{"compound": "KLi2PS4", "space_group": "I-42m", "system": "(100) surface, 9.8 Å film", "method": "PBEsol", "remark": "doubtful: it includes the strain energy of another functional's geometry", "surface energy [J/m2]": 0.36}
{"compound": "(110) copper surface", "system": "slab thickness = 8.8 Å", "method": "PBEsol", "average nearest-neighbor distance [Å]": 2.459, "extent of the slab's atomic coordinates along the surface normal [Å]": 7.388, "minimum interatomic distance [Å]": 2.445}
{"compound": "(100) monoclinic PtCu surface", "space_group": "C2/m", "system": "slab thickness = 6.6 Å", "method": "r²SCAN", "average nearest-neighbor distance [Å]": 2.549, "extent of the slab's atomic coordinates along the surface normal [Å]": 5.148, "minimum interatomic distance [Å]": 2.509}
{"compound": "(100) tetragonal LiLaVO4 surface", "space_group": "P4/nmm", "system": "slab thickness = 5.7 Å", "method": "PBE", "remark": "doubtful: differences from other cells or methods may come from unequal k-meshes, smearings or other settings", "spin polarization near the Fermi level [%]": 64.97}